r2SCAN+rVV10 run on Y5Pd4Ga [P4/mmm], neutral vacant Y site (site 1 of 3), 40-atom supercell, referenced to the pure elements finished: formation energy = 2.59 eV
r2SCAN+rVV10 run on In3Ga4AsSb6 [P1], neutral vacant In site (site 2 of 3), 28-atom supercell, referenced to the pure elements (remark: doubtful: it includes the strain energy of another functional's geometry) finished: formation energy = 2.80 eV
HSE06+D3(BJ) run on Hf2ZrSn2Se10 [P-1], neutral vacant Sn site, 30-atom supercell, referenced to the pure elements (remark: doubtful: it includes the strain energy of another functional's geometry) finished: formation energy = 4.43 eV
HSE06 run on Ti4WIn3 [P4/mmm], neutral vacant W site, 32-atom supercell, referenced to the pure elements (remark: doubtful: it includes the strain energy of another functional's geometry) finished: formation energy = 2.04 eV
r2SCAN+rVV10+SOC run on Pb8SSe3Te4 [R-3m], neutral Pb vacancy (next to 3 Se and 3 Te), 32-atom cell, from the pure elements (remark: doubtful: it includes the strain energy of another functional's geometry) finished: formation energy = 2.14 eV
PBEsol run on Cu4Zn8Sn [C2/m], neutral Cu on the Zn site (10-fold site), 26-atom supercell, referenced to the pure elements finished: formation energy = -0.01 eV
r2SCAN+SOC run on Zr5C3Sn2 [P-1], neutral vacant Zr site (site 2 of 3), 30-atom supercell, referenced to the pure elements (remark: doubtful: it includes the strain energy of another functional's geometry) finished: formation energy = 4.54 eV
rev-vdW-DF2 run on Ta4WTe10 [Cm], neutral vacant Te site (site 2 of 10), 45-atom supercell, referenced to the pure elements (remark: doubtful: it includes the strain energy of another functional's geometry) finished: formation energy = 1.50 eV